{"compound": "hydroxylated m-HfO2(-111) surface with terminal OH, bridging OH and H2O coverages of 2.3, 2.3 and 2.3 nm⁻²", "system": "surface Hf atom (bonded to 6 O, and to N of the adsorbate; 1.9 Å below the adsorbate-free surface's top heavy atom) beside reacted Hf(NMe2)4 (split into C6H19HfN3 (with H from the slab, on Hf and O) and C2H7N (with H from the slab, with no bond to the surface)), adsorbed at an areal density of 0.76/nm²", "method": "PBEsol ΔSCF on r2SCAN+rVV10 geometries", "remark": "its lab check passed, but had no case like this; its calibration, in a metal, may not carry over; other products may be lower; less sure for a transition metal in a compound", "Hf 4f7/2 core-level binding energy (CLBE, from the surface's pre-adsorption vacuum level, aligned to one measured peak) [eV]": 20.43}